Simulation summary

We ran PBEsol on silver-site mercury in AgTa₂Sb₃ in #115 (1 in 4) and found that its substitution energy is 0.07 eV.
We ran rev-vdW-DF2 on sulfur-site bromine (next to 3 Sn) in Sn₂PtS₄Se₂ in #164 (1 in 16) and found that its substitution energy is -0.10 eV.
We ran PW91 on Ta substituting for Nb in NbSiC2 in P63mc (1 in 8) (remark: doubtful: it includes the strain energy of another functional's geometry) and found that its substitution energy is -0.19 eV.
We ran PBEsol on In substituting for As in Sr2CuAsO6 in Fm-3m (1 in 4) and found that its substitution energy is 2.27 eV.
We ran PBE on hafnium-site scandium in ordered Hf₀.₅Ti₀.₅Si₂ in #2 (1 in 6) and found that its substitution energy is -0.12 eV.
We ran PET-OMat-S (machine-learned potential) on aluminum-site silicon (4-fold site) in MgAl₂O₄ in #160 (1 in 8) and found that its substitution energy is 3.71 eV.
When sulfur-site chlorine in ZrSiS in #129 (1 in 8) is calculated with TPSS (remark: doubtful: it includes the strain energy of another functional's geometry), the substitution energy is 0.93 eV.
When tin-site gallium in TiSnSe₄ in #156 (1 in 4) is calculated with rVV10, the substitution energy is 0.14 eV.
When Ta substituting for Mo in NbMoAl10 in R-3 (1 in 4) is calculated with r2SCAN+rVV10, the substitution energy is 0.31 eV.
When Lu substituting for Y in YNbO4 in P2/c (1 in 4) is calculated with PET-OMat-S (machine-learned potential), the substitution energy is -0.04 eV.
We ran revTPSS on bismuth-site hafnium (next to 2 Se and 4 Te) in Bi₂Sb₄Se₂Te₇ in #1 (1 in 4) (remark: doubtful: it includes the strain energy of another functional's geometry) and found that its substitution energy is -1.41 eV.
We ran PET-MAD-S 1.6 (machine-learned potential) on potassium-site barium in KRb₂Au₃Sb₂ in #166 (1 in 4) and found that its substitution energy is -0.80 eV.
When tin-site bismuth (site 2 of 2) in HfSn₃O₈ in #10 (1 in 6) is calculated with PET-MAD-S 1.6 (machine-learned potential), the substitution energy is 3.07 eV.
When iridium-site nickel in C15 SrIr₂ (1 in 16) is calculated with PBE, the substitution energy is 0.13 eV.
When zinc-site magnesium (site 1 of 2) in CdZn₂In₂O₆ in #160 (1 in 8) is calculated with PBE, the substitution energy is -2.55 eV.
When Sb substituting for P (site 3 of 5) in In2GaAl2P5 in Cm (1 in 15) is calculated with PBEsol+D3 (remark: doubtful: it includes the strain energy of another functional's geometry), the substitution energy is 0.72 eV.
We ran SevenNet-0 (machine-learned potential) on zinc-site gallium (6-fold site) in ordered ZnSn₀.₅Si₀.₅O₃ in #146 (1 in 8) and found that its substitution energy is -0.12 eV.
We ran PBE on P substituting for O in β-TaNO in P21/c (1 in 8) and found that its substitution energy is 7.47 eV.
When zinc-site indium in Cu₂ZnSiSe₄ in #82 (1 in 4) is calculated with PBEsol, the substitution energy is 1.45 eV.
We ran SevenNet-l3i5 (machine-learned potential) on Al substituting for Ni (next to 3 Au, 1 Cu, 6 Ni and 4 Sn) in Ni4AuCuSn2 in R-3m (1 in 16) and found that its substitution energy is 0.22 eV.
We ran r2SCAN on mercury-site antimony in HgAlInS₂Se₂ in #5 (1 in 5) (remark: doubtful: it includes the strain energy of another functional's geometry) and found that its substitution energy is 1.92 eV.
When oxygen-site nitrogen (next to 1 Nb and 2 Ta) in TaNbO₅ in #26 (1 in 20) is calculated with SevenNet-0 (machine-learned potential), the substitution energy is 4.37 eV.
When tin-site gallium in ZnSnSb₂ in #122 (1 in 8) is calculated with PBEsol, the substitution energy is -0.12 eV.
We ran PBE on tungsten-site vanadium in TaW₂Mo₂N₅ in #187 (1 in 8) and found that its substitution energy is -2.57 eV.
We ran PBE on carbon-site boron in TaC in #216 (1 in 16) and found that its substitution energy is 1.13 eV.
We ran PET-MAD-S 1.6 (machine-learned potential) on tantalum-site titanium (site 2 of 2) in ordered Ta₀.₅Nb₀.₅As₀.₂₅P₀.₇₅ in #5 (1 in 8) and found that its substitution energy is -0.72 eV.
We ran PET-OMat-S (machine-learned potential) on zinc-site gallium in ordered Mg₀.₇₅Zn₀.₂₅O in #65 (1 in 4) and found that its substitution energy is 1.49 eV.
We ran PET-OMat-S (machine-learned potential) on aluminum-site gallium (next to 8 Al, 1 Nb and 3 Ti) in TiNbAl₆ in #12 (1 in 18) and found that its substitution energy is 0.11 eV.
When silver-site copper in CaAg in #63 (1 in 12) is calculated with r2SCAN (remark: doubtful: it includes the strain energy of another functional's geometry), the substitution energy is 0.49 eV.
When oxygen-site sulfur (site 2 of 5) in ordered Mg₀.₄Zn₀.₆O in #160 (1 in 15) is calculated with MACE-MPA-0 (machine-learned potential), the substitution energy is 2.43 eV.
We ran PBEsol on selenium-site phosphorus in KMo₃Se₃ in #176 (1 in 12) (remark: doubtful) and found that its substitution energy is 0.54 eV.
We ran PBE+D3(BJ) on sulfur-site phosphorus (site 3 of 3) in ordered SnS₁.₅Se₀.₅ in #44 (1 in 12) (remark: doubtful: it includes the strain energy of another functional's geometry) and found that its substitution energy is 2.32 eV.